Calculated properties

With GGA-PBEsol, we obtain for a 4-atom Cu cluster on Rh(111) (unreacted with the surface) (remark: the same calculation in r2SCAN+rVV10 missed its lab check) an energy of the heaped or upright form less the flat-lying form of 0.94 eV.
With CCSD(T)//ωB97X-D3(BJ), we obtain for dissociative electron capture by gaseous VH₃ to give VH₂⁻ and atomic hydrogen (remark: not checked against measurements) a thermodynamic threshold (T = 0 K) of 1.59 eV.
With HSE, we obtain for the Na(Ca) defect in CaF₂ (calcium fluoride) (Fm-3m) (lowest formation energy configuration for each q) (remark: the supercell may bias an open shell's anisotropy; not checked against measurements) a lower bound over defect orientations of the formation energy change per unit tensile biaxial strain in the (001) plane, defect charge 0 of -73 meV/%, a (dE_f/dε_∥)_max over orientations, (001) biaxial strain, tension positive, q = 0 of -10 meV/%, a strain derivative of the defect formation energy for uniaxial stress along [110] (tensile strain positive), charge state 0, minimum over defect orientations of -21 meV/% and a strain derivative of the defect formation energy for uniaxial stress along [110] (tensile strain positive), charge state 0, maximum over defect orientations of -3 meV/%.
With RPBE, we obtain for Ir on Ti's site in rock-salt TiC (Fm-3m) (remark: not checked against measurements) an isotropic elastic dipole (positive for lattice expansion) of -0.8 eV.